Calculated properties

compound  system  functional  remark  result
TiN(001)/monoclinic ZrO₂(010)/TiN(001) capacitor with excess oxygen (5.5 atoms/nm²)  Ti atom (bonded to 1 O at 1.96 Å, 5 N at 2.02 to 2.35 Å and 1 F at 2.08 Å; bonded to the added F; in the electrode's outer plane) at F on O's site (2.0 Å into the monoclinic ZrO2(010) from the electrode's outer plane) in a stack  r²SCAN ΔSCF  atoms' shifts narrowly missed their lab check; one small model of the interface  core-level Ti 2p binding-energy shift (relative to the same atom without the defect) -0.24 eV
water-induced Ge–Ge bond scission in the Ge(GeH₃)(OH)₂-GeH₃ cluster model of germanium in aqueous solution  adduct-free direct route in pure H₂O, 2 explicit waters in addition to the reactants  PBE0-D3(BJ)/SMD//B3LYP-D4  this method missed its lab check; in ωB97M-V/SMD it lies below a neighboring minimum, so is no barrier from that side  Gibbs energy of the second transition state relative to the separated reactants (H transfer, 25 °C) 117.7 kJ/mol
reaction CH₃C(C)CH₂* → CH₂C(C)CH₂* + H* on Al-terminated D023-ZrAl₃(110)  -  harmonic transition-state theory on RPBE//rev-vdW-DF2  -  log10 of the forward rate constant in s⁻¹ (200 °C) 1.8; log10 of the forward rate constant in s⁻¹ (300 °C) 3.8; log10 of the forward rate constant in s⁻¹ (400 °C) 5.1; log10 of the backward rate constant in s⁻¹ (300 °C, per site at unit coverages) 3.8
bare W(110) surface  adsorbed product of the step WF4* → WF3* + F* (earlier: WF6 dissociates at its bond to F, then the fragment gives F to the face), adsorbed at an areal density of 0.88/nm²  r²SCAN on r²SCAN+rVV10 geometries  the product may have lower forms  work function with the adsorbate 5.68 eV
low-density a-InGaZnO₄ (5.53 g/cm³) with interstitial O  where the defect of charge 0 is a peroxide species, each O coordinated to Ga and In, the first at 1.94 and 2.19 Å, the second at 2.02 and 2.14 Å, respectively  HSE06 (relaxed in HSE06)  a learned potential made the glass; not checked against measurements, and a related check on crystals missed; the RPA puts such levels lower in energy; one site in one model  transition level below conduction band (0/-2) 1.14 eV
zinc-blende BAs  Au_B center  HSE06  -  zero phonon line (hole capture at charge -1) 0.92 eV; relaxation energy (hole capture at charge -1) 0.10 eV; mean phonon energy (hole capture at charge -1) 67 meV; lower bound on the Huang Rhys factor (hole capture at charge -1) 1.5; classical barrier to nonradiative capture (hole capture at charge -1) 1.64 eV; emission peak if radiative (hole capture at charge -1) 0.82 eV
the gas-phase dissociative ionization e⁻ + WClBr4 → WClBr3 + Br⁺ + 2 e⁻  -  CCSD(T)//ωB97X-D3(BJ)  not checked against measurements; some of this molecule's thresholds have a large triples correction  thermochemical threshold energy at 0 K 13.70 eV
ZnSe  Fe_Zn center, ground-state configuration in each charge state  r2SCAN  not checked against measurements  relaxation volume (charge +1, Fermi level at the valence band top) 3.4 Å³; relaxation volume (charge +1, Fermi level at the conduction band bottom) 13.9 Å³; slope of the formation energy with tensile biaxial strain in the (001) plane (charge +1, Fermi level at the valence band top) -11 meV/%; slope of the formation energy with tensile strain under uniaxial stress along [110] (charge +1, Fermi level at the valence band top) -6 meV/%
gaseous AsFCl2  name: dichlorofluoroarsine  binary-encounter-Bethe (BEB) theory on G0W0 levels//ωB97X-D3(BJ)  not checked against measurements  total electron-impact ionization cross section at 100 eV 10.7 Å²; total electron-impact ionization cross section at 200 eV 8.50 Å²; total electron-impact ionization cross section at 500 eV 5.00 Å²; total electron-impact ionization cross section at 1000 eV 3.03 Å²
non-crystalline HfO₂ carrying 6.7 fluorine atoms per nm² of surface  surface O atom (bonded to H and 3 Hf; 3.5 Å below the adsorbate-free surface's top heavy atom) beside reacted HCOOH (split into CHO2 (on Hf) and H (on O)), adsorbed at an areal density of 0.84/nm²  PBEsol ΔSCF on r²SCAN+rVV10 geometries  its lab check passed, but had no case like this; one small patch, and a learned potential made the glass; the surface is metastable, as it has a lower form; other products may be lower  core-level O 1s binding energy (from the vacuum level of the adsorbate-free surface, calibrated to one measured line) 537.90 eV; core-level O 1s binding-energy shift (relative to the substrate's own line) 2.13 eV
fluorinated w-ZnO(10-10), 11.9 F nm⁻²  O atom (bonded to Ru; one of 3 alike) of intact adsorbed RuO4, adsorbed at an areal density of 0.75/nm²  PBEsol ΔSCF on r²SCAN+rVV10 geometries  its lab check passed, but had no case like this; the surface is metastable, as it has a lower form; less sure, as electrons probably drifted into a level that the hole pulls down  core-level O 1s binding energy (from the vacuum level of the adsorbate-free surface, calibrated to one measured line) 538.00 eV; core-level O 1s binding-energy shift (relative to the substrate's own line) 0.81 eV
α-cristobalite SiO2(101) with 4.9 single silanols per nm²  O atom (in a molecule with no bond to the surface; bonded to C and Si; accepting an H bond from O; one of 3 alike) of intact adsorbed Si(nPr)(OMe)3, coverage 0.61 per nm²  PBEsol ΔSCF on r²SCAN+rVV10 geometries  its lab check passed, but had no case like this  core-level O 1s binding energy (from the vacuum level of the adsorbate-free surface, calibrated to one measured line) 538.60 eV; core-level O 1s binding-energy shift (relative to the substrate's own line) 0.66 eV
Ga vacancy-H complex in the near-interface region of SiO₂ on polar faces of GaN  distance from interface 1 3.3 Å, within GaN, (0001) Ga-face in contact with SiO₂  HSE06  one site in one model; this method missed its lab check  isotropic N-14 hyperfine coupling of the atom with the most spin (charge state -1) 34.9 MHz
the aqueous cleavage of the Si-Si bond of SiF3-Si(SiH3)2GeH3 (a cluster model of SiGe) by HF  3 further explicit waters, etchant at 1 mol/L, associative path  ωB97M-V/C-PCM//B3LYP-D4  this method missed its lab check  Gibbs energy of the reactant complex relative to the separated reactants (25 °C) 38.7 kJ/mol; Gibbs energy of the first intermediate relative to the separated reactants (adduct, 25 °C) 27.5 kJ/mol; Gibbs energy of the second transition state relative to the separated reactants (Si-O forms, 25 °C) 67.5 kJ/mol; Gibbs energy of the second intermediate relative to the separated reactants (adduct, 25 °C) 55.7 kJ/mol; Gibbs energy of the third transition state relative to the separated reactants (Si-Si breaks and H transfer, 25 °C) 112.9 kJ/mol; Gibbs energy of the product complex relative to the separated reactants (25 °C) -74.8 kJ/mol
GaN  Li_Ga–In_Ga, charge -2, Cs symmetry, local vibrational mode: the 7th highest of 9, in a phonon gap  r2SCAN  its lab check passed, but had no case like this  harmonic wavenumber 426 cm-1; harmonic wavenumber (⁶Li in place of ⁷Li at the defect's Li) 435 cm-1; harmonic wavenumber (¹⁵N in place of ¹⁴N at an N 2.03 Å from the defect's Li) 423 cm-1
reaction Ru(Me-amd)2(CO)2* → Ru(CH3NC(CH3)NCH2)(Me-amd)(CO)2* + H* on Ru(10-15) precovered with 5.9 CH3 per nm²  1.69 nm² cell, Me-amd: N,N'-dimethylacetamidinate  RPBE//rev-vdW-DF2  the layer rearranges into a higher form than its reference, and a lower one may exist; the search may have missed a lower arrangement of the layer; the reactant is unbound in this method, so this means little  activation barrier from the adsorbed reactant 0.98 eV
MgO  Ti_Mg–N_O, charge state +1  r2SCAN  -  Bader charge of O (mean over 4 atoms 2.3 Å from the defect's centre) -1.56 e; Bader charge of Mg (mean over 4 atoms 2.4 Å from the defect's centre) 1.66 e; Bader charge of Mg (one atom 3.1 Å from the defect's centre) 1.67 e; Bader charge of O (mean over 5 atoms 3.2 Å from the defect's centre) -1.66 e; Bader charge of Mg (mean over 3 atoms 3.2 Å from the defect's centre) 1.67 e
reaction Ir(EtCp)(chd)* → Ir(chd)* + (EtCp)* on Ir(211) precovered with 5.5 H per nm²  1.82 nm² cell, chd: 1,3-cyclohexadiene  harmonic transition-state theory on optB88-vdW//rev-vdW-DF2  the same calculation in rev-vdW-DF2 missed its lab check on clean surfaces' barriers; may be too fast, as any rise to the separated fragments isn't counted  log10 of the reaction probability per collision from the gas (300 °C, if the layer doesn't block it) 0.0
indium on the phosphorus site near the Al₂O₃/indium-terminated InP(001) interface  7.8 Å into the InP from interface 2, the lower cation-terminated (001) face of InP against Al2O3, at a site bonded to 4 In  HISS  one site in one model; the same calculation in HSE06 missed its lab check  effective correlation energy U (charge +1) 0.32 eV; effective correlation energy U (charge 0) 0.38 eV; effective correlation energy U (charge -1) 0.44 eV
amorphous Al2O3 on amorphous InGa3Zn2O8  O atom (bonded to 1 S at 1.50 Å and 1 Zn at 2.04 Å with an angle of 128°; bonded to the added S; 1.5 Å into the amorphous InGa3Zn2O8 from the interface) at an O vacancy with added S (charge +6; 0.3 Å into the amorphous InGa3Zn2O8 from the interface) in a stack  r²SCAN ΔSCF on HSE06 geometries  atoms' shifts narrowly missed their lab check; one small model of the interface; includes a wider rearrangement of the stack; an unsure alignment; atoms move off their sites; the passivant doesn't stay bonded at the defect  core-level O 1s binding-energy shift (relative to the mean line inside the amorphous InGa3Zn2O8 without the defect) 2.04 eV
gas-phase reaction SiCl3(CH2CH2CH3) + Si(NH2)(OSiH3)3 → SiCl2(NH2)(CH2CH2CH3) + SiCl(OSiH3)3  second reactant: a molecular model of an amino group on oxide; surface modeled: silicon oxynitride  ωB97M-V//ωB97X-D3(BJ)  not checked against measurements  Gibbs energy of reaction at 100 °C and 1 bar -4.9 kJ/mol; Gibbs energy of reaction at 200 °C and 1 bar -4.9 kJ/mol; Gibbs energy of reaction at 300 °C and 1 bar -4.9 kJ/mol; Gibbs energy of reaction at 400 °C and 1 bar -4.8 kJ/mol
gaseous Mo(SiH3O)2(acac)2  acac: acetylacetonate  PBE0-D3(BJ)//ωB97X-D3(BJ)  the singlet is spin-contaminated, so the true gap may be twice this  energy of the singlet relative to the triplet 34.6 kJ/mol
the reaction SiCl3OH* → SiCl2OH* + Cl* on Mo/Si-terminated tetragonal MoSi2(110)  -  harmonic transition-state theory on optB88-vdW//rev-vdW-DF2  the same calculation in rev-vdW-DF2 missed its lab check on barriers  log10 of the forward rate constant in s⁻¹ (200 °C) 12.3; log10 of the forward rate constant in s⁻¹ (300 °C) 12.3; log10 of the forward rate constant in s⁻¹ (400 °C) 12.3; log10 of the backward rate constant in s⁻¹ (300 °C, per site at unit coverages) 8.4; log10 of the reaction probability per collision from the gas (300 °C) 0.0
single Ge vacancy in the near-interface region of SiO₂ on (001)-oriented Ge  2.0 Å on the Ge side of interface 1, site bonded to 4 Ge atoms  r2SCAN  one site in one model; shallow levels aren't counted  stable charge across the gap of Ge -2 e